Simulation summary

NbMo (P4/nmm) by r2SCAN => ħω_p (intraband, unscreened) 8.03 eV, smallest principal value of unscreened ħω_p 7.91 eV, first (lowest) plasmon energy 11.07 eV, −ε′/ε″ (633 nm) 0.14, opaque-surface solar absorptance α$_{sol}$ 32 %, T$_{lum}$ (film thickness 10 nm) 15 %
Ca$_2$Ni$_3$IrGa$_4$ (P$\bar{4}$m2) by r2SCAN => ε$_2$^inter(3 eV) 8.1, ε$_2$^inter(5 eV) 5.4
Ni$_6$AuZn$_2$ (C2/m) by r2SCAN => C$_{11}$ 275 GPa, C$_{12}$ 156 GPa, C$_{13}$ 128 GPa, C$_{22}$ 235 GPa, C$_{23}$ 157 GPa, C$_{33}$ 247 GPa
La$_5$Ge$_3$N$_9$ (Aea2) by r2SCAN shifted to the HSE06 gap => index of refraction along a at a wavelength of 589 nm 2.67, refractive index n$_b$ at 589 nm 2.69, refractive index n in the crystallographic c direction at λ = 589 nm 2.60